{"formula": "W", "sg": "Im-3m", "case": "[110] axis strained uniaxially by -1.5%", "xc": "TM", "near-Fermi-level density of states (DOS, window half-width ≈ 0.2 eV) [states/eV per atom]": 0.422, "mean Fermi speed [10⁵ m/s]": 8.038, "elastic strain energy [meV atom⁻¹]": 5.490, "axial stress under uniaxial loading (tensile positive) [GPa]": -7.024}
{"formula": "Ta2Ru5Co", "sg": "P4/mmm", "xc": "BEEF-vdW", "near-Fermi-level density of states (DOS, window half-width ≈ 0.2 eV) [states/eV per atom]": 1.167}
{"formula": "CHCl3", "sg": "P63", "case": "at p = 3 GPa", "xc": "HSE06+D3", "lattice parameter along the a axis [Å]": 5.713, "c-axis length [Å]": 6.202, "crystallographic density Dx [g/cm³]": 2.262, "average nearest-neighbor distance ⟨dNN⟩ [Å]": 1.480, "Cl-site bond distance averaged over the first neighbor shell [Å]": 1.745}
{"formula": "ZrMnIr", "sg": "Imma", "case": "-0.75% biaxial strain in the (001) plane", "xc": "DFT-PBEsol", "lattice parameter along the a axis [Å]": 4.827, "lattice constant b [Å]": 5.266, "c-axis length [Å]": 7.233, "crystallographic density Dx [g/cm³]": 12.23, "average nearest-neighbor distance ⟨dNN⟩ [Å]": 2.614, "minimum first-shell distance around Ir [Å]": 2.541}